Calculated properties

HSE predicts that Pd at the Zr position in OZr$_{3}$ (P6$_{3}$22) (1 in 18) has an energy of substitution of 0.3 eV.

r²SCAN+D3(BJ)-ATM predicts that Ti at the Y position (next to 3 Ca, 12 Mg and 1 Y) in CaMg$_{8}$Y$_{3}$ (P3m1) (1 in 9) has an energy of substitution of 1.5 eV.

HSE gives Mg at the Pt position in L12 Fe$_{3}$Pt (1 in 8) (remark: doubtful: it includes the strain energy of another functional's geometry) an energy of substitution of 1.1 eV.

r²SCAN predicts that Cs at the Ba position in BaCu$_{2}$Rh (R3m) (1 in 8) has an energy of substitution of 1.8 eV.

SG4 gives Si at the As position (site 1 of 2) in As$_{5}$Ca$_{8}$Se (I$\bar{4}$) (1 in 10) an energy of substitution of 2.2 eV.

r²SCAN gives C at the N position (site 4 of 4) in N$_{3}$Ti$_{5}$V (Cmmm) (1 in 12) an energy of substitution of 2.0 eV.

r²SCAN predicts that Ti at the Hf position (14-fold site) in Hf$_{4}$O (Pm$\bar{3}$m) (1 in 32) has an energy of substitution of 0.1 eV.

r²SCAN+SOC predicts that Al at the Zn position in Au$_{2}$Mg$_{4}$Zn (R$\bar{3}$m) (1 in 7) (remark: doubtful: it includes the strain energy of another functional's geometry) has an energy of substitution of 0.2 eV.

r²SCAN gives Lu at the Ba position in Ba$_{2}$N$_{2}$Ru (I4/mmm) (1 in 10) an energy of substitution of -0.5 eV.

GGA-PBEsol predicts that Li at the Ag position in AgInSrZn$_{2}$ (C2) (1 in 5) has an energy of substitution of 0.2 eV.

r²SCAN+rVV10 gives Sb at the S position (next to 2 Cr) in CrLaS$_{3}$ (Pnma) (1 in 24) an energy of substitution of 3.2 eV.

r²SCAN predicts that Hf substituting for Nb (site 2 of 2) in BiNbO4 (P-1) (1 in 4) (remark: doubtful) has an energy of substitution of 0.0 eV.

GGA-PBEsol predicts that P at the N position (next to 2 Hf and 4 Y) in HfN$_{5}$Y$_{4}$ (I4/m) (1 in 15) has an energy of substitution of 2.3 eV.

LDA gives Pt at the Zn position in ilmenite-type zinc metagermanate (1 in 8) (remark: doubtful: it includes the strain energy of another functional's geometry) an energy of substitution of 5.4 eV.

GGA-PBEsol gives Ru substituting for Fe in L12 Ni3Fe (Pm-3m) (1 in 8) an energy of substitution of 1.0 eV.

r²SCAN+SOC gives vanadium at the Ti position in Ir$_{3}$Ti (P6$_{3}$/mmc) (1 in 6) an energy of substitution of 0.7 eV.

PET-MAD-S 1.6 (machine-learned potential) predicts that vanadium at the Mo position in beta-molybdenum digermanide (1 in 9) has an energy of substitution of 0.2 eV.

optB88-vdW predicts that Te at the As position in AsNaRb$_{2}$ (P6$_{3}$/mmc) (1 in 8) (remark: doubtful: it includes the strain energy of another functional's geometry) has an energy of substitution of -1.2 eV.

r²SCAN+SOC gives Ga substituting for Ge in TiGeO4 (Cmmm) (1 in 4) an energy of substitution of 1.2 eV.

r²SCAN gives La substituting for Sr in SrPd2Ga5 (Immm) (1 in 4) an energy of substitution of -0.7 eV.

HSE predicts that Li at the Ru position in RuB (ruthenium monoboride) (P$\bar{6}$m2) (1 in 18) has an energy of substitution of 2.6 eV.

GGA-PBEsol gives Ga at the In position in In$_{2}$LaPd$_{9}$ (P4/mmm) (1 in 4) an energy of substitution of 0.0 eV.

r²SCAN predicts that Y substituting for Pd in VPd3 (Pm-3m) (1 in 24) (remark: doubtful) has an energy of substitution of -0.3 eV.

LDA gives Pd at the Rh position in Ca$_{2}$PRh$_{3}$ (R$\bar{3}$m) (1 in 12) (remark: doubtful: it includes the strain energy of another functional's geometry) an energy of substitution of -0.2 eV.